Q: What does vdW-DF-C09 give for Hf replacing Ti in Ti₃Si (Pm3̄n) (1 in every 24 substituted)?
A: The density of states N(E) averaged over approximately E_F ± 0.4 eV is 1.394 states/eV per atom.

Q: What does r2SCAN give for ordered Zr₀.₂Ti₀.₈ (C2/m)?
A: The density of states N(E) averaged over approximately E_F ± 0.4 eV is 1.453 states/eV per atom.

Task: estimate the r2SCAN result for Zr substituting for Ti (12-fold site) in Ti6Ga2P (P-62m) (1 in 18).
Answer: density of states N(E) averaged over approximately E_F ± 0.4 eV 0.867 states/eV per atom

Task: estimate the HSE06 result for Zn replacing Si in LaMg₂Si₂ (P4/mmm) (1 in every 16 substituted).
Answer: density of states N(E) averaged over approximately E_F ± 0.4 eV 0.274 states/eV per atom

Task: estimate the LDA result for Ta2Nb2W7Mo (P3m1).
Answer: density of states N(E) averaged over approximately E_F ± 0.4 eV 0.491 states/eV per atom

Q: What does HSE06 give for Nb substituting for Ti (next to 1 Pd and 13 Ti) in Ti4Pd (I4/mmm) (1 in 20)?
A: The density of states N(E) averaged over approximately E_F ± 0.4 eV is 0.712 states/eV per atom.

Task: estimate the PBEsol result for InIr₄Y₅ (P4/mmm).
Answer: density of states N(E) averaged over approximately E_F ± 0.4 eV 0.499 states/eV per atom

Task: estimate the SG4 result for a neutral Hf vacancy (next to 6 Hf, 1 Sc and 5 Zr) in Zr₄Hf₄Sc₃ (P1̄) (supercell of 44 atoms).
Answer: density of states N(E) averaged over approximately E_F ± 0.4 eV 1.396 states/eV per atom

Q: What does mBEEF give for SnIn₄Ag₃ (P3m1) (remark: doubtful)?
A: The density of states N(E) averaged over approximately E_F ± 0.4 eV is 0.357 states/eV per atom.

Q: What does OFR2 give for In replacing Al (site 1 of 3) in Al₄Au₃MgCa₂ (C222) (1 in every 12 substituted)?
A: The density of states N(E) averaged over approximately E_F ± 0.4 eV is 0.490 states/eV per atom.

Task: estimate the r2SCAN result for a neutral O interstitial in Ba9SrCa2 (P4/mmm) (24-atom cell).
Answer: density of states N(E) averaged over approximately E_F ± 0.4 eV 1.329 states/eV per atom

Q: What does r2SCAN give for Ti3NbRu3Co (Amm2)?
A: The density of states N(E) averaged over approximately E_F ± 0.4 eV is 0.454 states/eV per atom, the spin polarization P close to the Fermi level is 32.47 % and the max. atomic spin moment m_s is 1.624 μ_B.

Task: estimate the vdW-DF2 result for Mo₁₀Zr₁₀B₂C₁₃ (P1̄) (closely spaced impurity pair).
Answer: density of states N(E) averaged over approximately E_F ± 0.4 eV 0.464 states/eV per atom

Task: estimate the r2SCAN result for Co replacing Ni in Sn₆CuNi (R3̄) (1 in every 4 substituted).
Answer: density of states N(E) averaged over approximately E_F ± 0.4 eV 0.443 states/eV per atom

Q: What does r2SCAN+SOC give for PdAgCu4Sn2 (Pm)?
A: The density of states N(E) averaged over approximately E_F ± 0.4 eV is 0.298 states/eV per atom.

Task: estimate the rSCAN result for neutral antisite Ni on the Ru sublattice in Al₃CuNiRu (P3m1) (supercell of 36 atoms).
Answer: density of states N(E) averaged over approximately E_F ± 0.4 eV 0.396 states/eV per atom

Q: What does BEEF-vdW give for Ti replacing W (site 1 of 2) in ordered W₀.₈Mo₀.₂C (P6̄m2) (1 in every 16 substituted)?
A: The density of states N(E) averaged over approximately E_F ± 0.4 eV is 0.256 states/eV per atom.

Task: estimate the HSE06 result for Ga replacing Ge in orthorhombic Cu₂GeSe₃ (1 in every 5 substituted).
Answer: density of states N(E) averaged over approximately E_F ± 0.4 eV 0.159 states/eV per atom

Q: What does LDA (VWN) give for Sr3NiAl3Ge2 (P-62m)?
A: The density of states N(E) averaged over approximately E_F ± 0.4 eV is 0.478 states/eV per atom.

Q: What does vdW-DF3-opt1 give for ordered W₀.₅Mo₀.₅Ge₀.₂₅Si₁.₇₅ (Cm)?
A: The density of states N(E) averaged over approximately E_F ± 0.4 eV is 0.138 states/eV per atom.

Task: estimate the TM result for Ni₃CoYb₂Si₄ (C222) (remark: 4f moments left out).
Answer: density of states N(E) averaged over approximately E_F ± 0.4 eV 0.584 states/eV per atom, spin polarization P close to the Fermi level 6.48 % and max. atomic spin moment m_s 0.545 μ_B

Q: What does rVV10 give for W₃Ta₃S₆SbTe₅ (Cm) (two widely spaced dopants)?
A: The density of states N(E) averaged over approximately E_F ± 0.4 eV is 0.540 states/eV per atom.

Task: estimate the v2-sregTM result for a neutral Ir vacancy (site 1 of 5) in Ir₁₂Hf₃Sc (P4/mmm) (supercell of 32 atoms).
Answer: density of states N(E) averaged over approximately E_F ± 0.4 eV 0.809 states/eV per atom

Task: estimate the BEEF-vdW result for a neutral Ga vacancy in GaPtBa (P2₁3) (supercell of 24 atoms).
Answer: density of states N(E) averaged over approximately E_F ± 0.4 eV 0.576 states/eV per atom